the gas-phase dissociative electron attachment e⁻ + AcOEt → CH3CH2OCO + CH3⁻, parent molecule: ethyl acetate by PBE0-D3(BJ)//ωB97X-D3(BJ) (remark: not checked against measurements) → thermodynamic threshold energy at 0 K 3.99 eV
gas-phase ion-pair formation e⁻ + HfF4(SMe2) → HfF3(SMe2)⁺ + F⁻ + e⁻ by PBE0-D3(BJ)//ωB97X-D3(BJ) (remark: not checked against measurements) → thermodynamic threshold energy at 0 K 9.25 eV
gas-phase dissociative ionization e⁻ + W(SiMe3)F5 → WF5 + SiMe3⁺ + 2 e⁻ by ωB97M-V//ωB97X-D3(BJ) (remark: not checked against measurements) → thermodynamic threshold energy at 0 K 8.01 eV
gas-phase DEA channel BCl$_2$(OSiH$_3$) + e⁻ → BCl$_2$⁻ + SiH$_3$O by ωB97M-V//ωB97X-D3(BJ) (remark: not checked against measurements) → thermodynamic threshold energy at 0 K 5.03 eV